First-principles data

RuGd2O6 (No. 147) by r2SCAN -> net magnetic moment μ 0.00 μ_B/atom
Zr2Y2Ba3Si16N28 (No. 8) by r2SCAN -> net magnetic moment μ 0.00 μ_B/atom
Zr7NiTe14 (No. 147) by r2SCAN (remark: the magnetic order is undecided) -> net magnetic moment μ 0.03 μ_B/atom
ThB2 (P6/mmm) by r2SCAN -> net magnetic moment μ 0.00 μ_B/atom
IrAl4F15 (No. 167) by r2SCAN -> net magnetic moment μ 0.00 μ_B/atom
Sn2KGe3 (No. 38) by r2SCAN -> net magnetic moment μ 0.00 μ_B/atom
YO4N (No. 12) by HSE06+D3 -> net magnetic moment μ 0.00 μ_B/atom
Ag2LiSbS4 (No. 31) by r2SCAN+rVV10 -> net magnetic moment μ 0.00 μ_B/atom
InRhY (No. 189) by r2SCAN -> net magnetic moment μ 0.00 μ_B/atom
Al2BeSiAs4 (No. 82) by r2SCAN -> net magnetic moment μ 0.00 μ_B/atom
NaGaPO4F (No. 15) by r2SCAN -> net magnetic moment μ 0.00 μ_B/atom
Al3C4 (No. 194) by r2SCAN -> net magnetic moment μ 0.00 μ_B/atom
AgIn7Ge7O28S (No. 1) by r2SCAN -> net magnetic moment μ 0.00 μ_B/atom
AgCuPt2 (No. 166) by r2SCAN -> net magnetic moment μ 0.00 μ_B/atom
AgTa28Te4Se4 (No. 65) by r2SCAN+rVV10 -> net magnetic moment μ 0.00 μ_B/atom
Pt2Ba2O5 (No. 11) by r2SCAN+U -> net magnetic moment μ 0.00 μ_B/atom
Co2Mo5Sc4Li2Na (No. 123) by r2SCAN (remark: the magnetic order is undecided) -> net magnetic moment μ 0.05 μ_B/atom
PbBaS2 (No. 166) by r2SCAN+rVV10 -> net magnetic moment μ 0.00 μ_B/atom
K3PdH3 (P42/mnm) by r2SCAN -> net magnetic moment μ 0.00 μ_B/atom
Al2MgTeSeS2 (No. 160) by r2SCAN+rVV10 -> net magnetic moment μ 0.00 μ_B/atom
W3TaSi8 (No. 123) by r2SCAN -> net magnetic moment μ 0.00 μ_B/atom
Sc5Ge2S3 (I4/mmm) by r2SCAN -> net magnetic moment μ 0.00 μ_B/atom
HfGeSb6Te12 (No. 156) by r2SCAN+rVV10 -> net magnetic moment μ 0.00 μ_B/atom
Bi3RuMg4Na4 (No. 2) by r2SCAN -> net magnetic moment μ 0.00 μ_B/atom